Computed values

Within RPBE//rev-vdW-DF2, O* on EtCp-precovered Ir(211) (1.6 EtCp/nm²) (slab cell with a surface area of 1.82 nm²) (remark: the same calculation in rev-vdW-DF2 missed its lab check on clean surfaces) is found to have a formation energy (against H2O(g) and H2(g)) of -0.08 eV.
Within r2SCAN on r2SCAN+rVV10 geometries, an unsupported (110) slab of rutile SnO₂ (space group P42/mnm) containing 6 cation layers (2 × 1 lateral supercell, no passivation, In_Sn ×2 and V_O ×1 per 43 Å² cell, dopants in the outermost cation plane) (remark: not checked against measurements) is found to have a solution energy (taking up bixbyite In2O3 and giving off rutile SnO2) of 0.020 eV per In and a change on doping in the vacuum-level step (face near the dopants minus far face) of -0.84 eV.
Within r2SCAN molecular dynamics, the recoil ejection of Cl from the surface of a-InGaZnO₄, initially bare, after adding HCl at 0.9 nm⁻² (4.865 eV primary knock-on atom Cl in the topmost position, 2 Cl–Zn bonds to the slab, directed along the normal toward vacuum, 1.16 nm² cell, 0 K, one simulation) (remark: the fragment may still share charge with the slab where its flight was stopped; a learned potential made the glass) is found to have a force pulling the Cl back (at 10.3 fs) of 1.99 eV/Å, a force pulling the Cl back (at 22.3 fs) of 1.99 eV/Å, a force pulling the Cl back (at 34.3 fs) of 1.59 eV/Å, a force pulling the Cl back (at 50.8 fs) of 1.07 eV/Å, a force pulling the Cl back (at 68.8 fs) of 0.66 eV/Å and a force pulling the Cl back (at 89.8 fs) of 0.26 eV/Å.
An ordered monolayer of the alkyne C10H18 (R-C≡CH → RCC* + ½ H2, R = octyl) on bare Ni(111) (4.81 molecules per nm², 1 per cell) was studied in optB88-vdW on rev-vdW-DF2 geometries (remark: not checked against measurements; noisy by about 0.05 eV), where its work function of the uncoated surface equals 5.38 eV.
Within optB88-vdW//rev-vdW-DF2, the reaction Ru(C2H5)Cp(CO)2* → Ru(C2H5)(CO)2* + (Cp)* on Ru(10-15) precovered with 4.1 C2H5 per nm² (slab cell with a surface area of 1.69 nm²) (remark: the same calculation in rev-vdW-DF2 missed its lab check on clean surfaces' barriers; the barrier may be far too high, as the path may not begin at the reactant's lowest pose; the saddle has no imaginary mode on a rigid slab; DFT didn't follow the whole path) is found to have an activation barrier from the adsorbed reactant of 0.95 eV.
Within DFT-PBEsol, the band of the bend of OH bonded to Si (the 2nd highest in wavenumber of 3 such; one mode per cell) at the reacting site before the step O-H* + SiMe3(OMe) → O-SiMe2(OMe)* + CH4 on a-SiO₂ (4.1 OH/nm²) (1.5 nm² per periodic cell) (remark: such values missed their lab check in r2SCAN+rVV10; one small patch, and a learned potential made the glass) is found to have a harmonic wavenumber of 908 cm-1.
A surface Al atom (bonded to 3 N and F; 1.8 Å below the adsorbate-free surface's top heavy atom; one of 3 alike) beside reacted SiMe3Cl (split into C3H9Si (on F) and Cl (on Al)) on F-covered AlN(0001) (3 F per 4 topmost Al) (surface concentration Γ = 1.00 nm⁻²) was studied in PBEsol ΔSCF on r2SCAN+rVV10 geometries (remark: its lab check passed, but had no case like this; the slab has an unscreened polarization field; the slab's own field lowers the top's lines by roughly 0.55 eV against the substrate's; other products may be lower), where its core-level Al 2p3/2 binding-energy shift (relative to the substrate's own line) equals 0.87 eV.
Within DFT-HSE06, the oxygen vacancy with an added fluorine atom near the interface of amorphous Al₂O₃ deposited on β-Ga₂O₃(-201) (at a depth of 1.0 Å in amorphous Al₂O₃ from interface 2) (remark: one site in one model; a lower structure may be missing; not checked against measurements) is found to have a binding energy (positive if bound) relative to a free F atom (Fermi level at the VBM of β-Ga2O3) of 2.35 eV, a binding energy (positive if bound) relative to a free F atom (Fermi level at mid-gap of β-Ga2O3) of 4.45 eV and a binding energy (positive if bound) relative to a free F atom (Fermi level at the CBM of β-Ga2O3) of 6.54 eV.
Within DFT-r2SCAN, N on O's site next to Sr on Zr's site in monoclinic ZrO2 [P21/c] (charge +3, on the O site with 3 Zr at 2.05 to 2.16 Å) (remark: such values missed their lab check, which had only other elements) is found to have an initial-state Zr 3d binding-energy shift from the perfect crystal (one atom 2.7 Å from the defect's centre) of 0.70 eV, an initial-state Zr 3d binding-energy shift from the perfect crystal (one atom 3.6 Å from the defect's centre) of 0.65 eV and an initial-state Zr 3d binding-energy shift from the perfect crystal (one atom 3.7 Å from the defect's centre) of 0.55 eV.
A Pt-on-Al substitution in alpha-Al₂O₃ (charge -1, spin 1, about C3 symmetry, nucleus: Al with 6 O at 1.84 to 2.01 Å, 2.81 Å from the atom with the most spin, mean of 3 alike) was studied in r2SCAN on HSE06 geometries, where its quadrupole coupling eQVzz/h of ²⁷Al equals -1.80 MHz and its net spin on the atom (in its Voronoi cell) equals -0.002 electrons.
A Cd-on-Ga substitution paired with an In-on-Ga substitution in GaN (q = 0, S = 1/2, approximate Cs symmetry) was studied in DD-PBE0 on HSE06 geometries, where its net spin on all the Cd atoms equals 0.04 electrons, its net spin on all the Ga atoms equals -0.03 electrons, its net spin on all the In atoms equals 0.00 electrons and its net spin on all the N atoms equals 0.98 electrons.
Within RPBE//rev-vdW-DF2, the reaction Al(C2H5)(Cp)* → Al(Cp)* + C2H5* on Al-terminated NiAl(100) (remark: this method puts whole depositions too far uphill; an adsorbate's ring lies on the surface, and has nearly left its metal) is found to have a reaction energy (each species adsorbed separately) of -0.26 eV.
Within optB86b-vdW on r2SCAN geometries, Ir in solid solution in N₃Nb₄ [I4/mmm] (rich limits from the elemental reference phases or the onset of spontaneous vacancy formation, neglecting secondary compound phases) (remark: not checked against measurements) is found to have an equilibrium activation energy of diffusion as an interstitial, from its most stable site (Nb-rich) of 4.68 eV and an equilibrium activation energy of diffusion as an interstitial, from its most stable site (N-rich) of 6.70 eV.
An H atom (neighbours Zn at 1.67 Å (which has 3 O), Ga at 1.81 Å (4 O); nearest O at 2.37 and 2.53 Å) at interstitial H (charge -1; as H on metal; nearest metals Zn at 1.7 Å, Ga at 1.8 Å, In at 2.6 Å, Ga at 3.0 Å and Zn at 3.0 Å) in a-InGaZnO (In:Ga:Zn = 2:1:3) was studied in LAK on r2SCAN geometries (remark: such values missed their lab check, which had only other elements; a learned potential made the glass; usually not the lowest form at this charge), where its quadrupole coupling C_Q of ²H equals 0.072 MHz and its field-gradient asymmetry η equals 0.05.
A Zn atom (bonded to 4 O at 1.88 to 2.06 Å) in a-InGaZnO (In:Ga:Zn = 1:2:1) (non-defective cell, melt-quench realization 5) was studied in r2SCAN with semicore states (remark: such values missed their lab check; a learned potential made the glass), where its quadrupole coupling C_Q of ⁶⁷Zn equals 30.7 MHz.
Within ωB97M-V//ωB97X-D3(BJ), the gas-phase dissociation ScPhCl2⁻ (rearranged) → ScPhCl + Cl⁻ (remark: not checked against measurements) is found to have a dissociation energy at 0 K of 3.19 eV.
the decomposition of ScI₃* to ScI₂* + I* over Al/Sc-terminated Al₃Sc(111) in the presence of coadsorbed CH₃CH(CH₂)CH₃ (3.4 nm⁻²) (slab cell with a surface area of 1.16 nm²) was studied in harmonic transition-state theory on r2SCAN+rVV10//rev-vdW-DF2 (remark: the same calculation in rev-vdW-DF2 missed its lab check on clean surfaces' barriers; the layer rearranges into a higher form than its reference, and a lower one may exist; the barrier may be too high, as the path starts above the reactants' lowest state; the saddle has no imaginary mode on a rigid slab; may be too fast, as any rise to the separated fragments isn't counted), where its log10 of the forward rate constant in s⁻¹ (200 °C) equals 7.3, its log10 of the forward rate constant in s⁻¹ (300 °C) equals 8.2 and its log10 of the forward rate constant in s⁻¹ (400 °C) equals 8.8.
Within DFT-HSE06, N_O near the interface of the SiO₂-capped polar faces of Al₀.₂₅Ga₀.₇₅N (2.2 Å on the a-SiO₂ side of interface 1, Al₀.₂₅Ga₀.₇₅N(0001) metal face, site bonded to 2 Si atoms) (remark: one site in one model; includes a wider rearrangement of the stack; this method missed its lab check) is found to have an effective correlation energy U (charge +1) of 0.40 eV, an effective correlation energy U (charge 0) of 0.04 eV and an effective correlation energy U (charge -1) of 3.75 eV.
Within optB88-vdW//rev-vdW-DF2, Al(CH₃)₃ on Rh(111) in the presence of preadsorbed acac (1.9 ligands/nm²) (1.57 nm² cell, acac: acetylacetonate) (remark: the same calculation in rev-vdW-DF2 missed its lab check on clean surfaces; an adsorbed state may be short-lived; the clean surface's cell may differ in width) is found to have a change in adsorption energy from the clean surface (positive if weaker) of 0.26 eV.
Within ωB97M-V//ωB97X-D3(BJ), gaseous Cr(CO)5(NH3) (name: amminepentacarbonylchromium) is found to have a Cr 3d share of the orbital emptied by vertical ionization of 70 %, a O 2p share of the orbital emptied by vertical ionization of 16 %, a C 2p share of the orbital emptied by vertical ionization of 11 % and a root-mean-square radius of the orbital emptied by vertical ionization of 1.6 Å.
Within harmonic transition-state theory on RPBE//rev-vdW-DF2, the reaction CH3NC(CH3)NCH2* → CH3NC(CH3)NCH* + H* on Cu(111) is found to have a log10 of the forward rate constant in s⁻¹ (200 °C) of 1.8, a log10 of the forward rate constant in s⁻¹ (300 °C) of 3.8, a log10 of the forward rate constant in s⁻¹ (400 °C) of 5.3, a log10 of the backward rate constant in s⁻¹ (300 °C, per site at unit coverages) of 7.7 and a log10 of the reaction probability per collision from the gas (300 °C) of -14.4.
the wet-etch step in which aqueous F⁻ breaks the In-N bond of the InN cluster model InF₂(H₂O)-NHIn(OH)₂(H₂O) (3 additional explicit H₂O, etchant at 1 mol L⁻¹, path starting with binding of the new group at the metal center) was studied in ωB97M-V/SMD//B3LYP-D4 (remark: this method missed its lab check; the change with temperature is unreliable; the metal has fewer neighbors than in many solids, so may react far more easily than its film; the metal may hold too few waters; ωB97M-V's barriers on metals are below measured ones; forms with a further bridge, which can be much lower, were left out), where its Gibbs energy barrier at 80 °C (largest rise from the reactants or any minimum reached first) equals 77.3 kJ/mol and its log10 of the Eyring rate per bond in s⁻¹ (80 °C, 1 mol/L of etchant) equals 1.4.
The band of the Si-Cl stretch of Cl bonded to Si (2 modes per cell) at the reacting site after the step SiH2Cl2(g) → SiH2Cl* + Cl* (at two bonded surface atoms (bare Si and bare Ge)) on H-terminated Si(110) (apart from the reaction site) (1.3 nm² per periodic cell) was studied in DFT-PBEsol (remark: the product may have lower forms), where its mean length of the stretching bonds equals 2.077 Å.
Within r2SCAN-D4/SMD//B3LYP-D4 with no outer waters, the aqueous conversion of [VCl2(OH)2(H2O)2]⁻ (octahedral, triplet) to [VCl2(OH)2]⁻ (tetrahedral, triplet) (equation balanced using liquid H2O) (remark: not checked against measurements) is found to have a standard Gibbs energy change at 25 °C of 12.6 kJ/mol.
Within ωB97X-D3(BJ), the transition state of the gas-phase insertion TaH3Cp2 + SiHCl → TaH2(SiH2Cl)Cp2 (singlet path) is found to have a magnitude of the imaginary frequency of 212 cm-1 and a total Hirshfeld charge on the first reactant's atoms of 0.39 e.
the elementary step MoF₆* + * → MoF₅* + F* on Mo₅Si₃(110) with Si termination was studied in rev-vdW-DF2 (remark: the saddle is mainly another motion than the bond's breaking; further bonds break past the saddle), where its Mo-F distance in the transition state (breaking bond) equals 3.65 Å, its magnitude of the transition state's imaginary frequency (rigid slab) equals 44 cm-1, its net Bader charge on the adsorbate in the transition state equals -1.62 e and its zero-point correction to the forward barrier equals 0.00 eV.
the gas-phase dissociation BMe3(PMe3) → BMe2(PMe3) + CH3 was studied in PBE0-D3(BJ)//ωB97X-D3(BJ) (remark: not checked against measurements), where its bond dissociation energy at 0 K equals 3.47 eV.
Within DFT-r2SCAN, a P-on-Si substitution paired with an O vacancy in zircon (O₄SiZr) (charge +1, atom: Zr with 7 O at 2.06 to 2.27 Å, 2.2 Å from the defect) is found to have a Bader charge of Zr (ground state) of 2.70 e and a change in the Bader charge of Zr (from the perfect crystal) of -0.05 e.
Within PBEsol ΔSCF on r2SCAN geometries, an O atom (bonded to 2 Zr at 1.96 to 2.11 Å with an angle of 120°; 1.4 Å from the defect's centre; 4.3 Å into the amorphous ZrO2 from the electrode's outer plane) at an O vacancy (4.1 Å into the amorphous ZrO2 from the electrode's outer plane) in a stack of sandwich of non-crystalline ZrO₂ between TiN(001) slabs (oxygen content raised by 5.2 atoms per nm²) (remark: atoms' shifts narrowly missed their lab check; one small model of the interface; includes a wider rearrangement of the stack; atoms move off their sites; a lower structure may be missing; the oxide's binding energies are probably too high) is found to have a core-level O 1s binding energy (from the Fermi level, calibrated to one measured line) of 530.27 eV.
Within PBEsol on r2SCAN geometries, interstitial W in amorphous Zr₂Al₂O₇ (q = +2 e, Fermi level in mid-gap, arithmetic mean over the global-minimum sites of the cells) (remark: not checked against measurements; a learned potential made the glass) is found to have a solution energy (against bulk W) of 2.41 eV and a solution energy (against a free W atom) of -6.73 eV.
Within rev-vdW-DF2//r2SCAN+rVV10, the reaction Ag* + Cl* + CH3OH(g) → Ag vacancy + Ag(OCH3)(g) + HCl(g) at a top Ag atom (originally bonded to 4 Cl) on AgCl(100) (1.81 nm² cell) (remark: r2SCAN+rVV10 missed its lab check on which materials etch; the whole slab distorted, so it may not be the real surface) is found to have an overall reaction energy per atom removed of 3.76 eV.
The reaction N2H4(g) → N2H3* + H* (dissociative adsorption; N2H3 goes to the In rest atom and H to the In adatom) at an adatom and the nearest rest atom (bare In and bare In) on InN (0001) surface, 2×2, In adatoms, otherwise adsorbate-free (in-plane supercell area 1.30 nm²) was studied in transition-state theory on rev-vdW-DF2//r2SCAN+rVV10 (remark: r2SCAN+rVV10 missed its lab check on barriers; its electronic state is in doubt), where its log10 of the rate of crossing the barrier in s⁻¹ (from the gas at 1 Torr, per free site, 400 °C) equals 3.3, its log10 of the rate of crossing the barrier in s⁻¹ (from the gas at 1 Torr, per free site, 550 °C) equals 3.0 and its log10 of the rate of crossing the barrier in s⁻¹ (from the gas at 1 Torr, per free site, 700 °C) equals 2.9.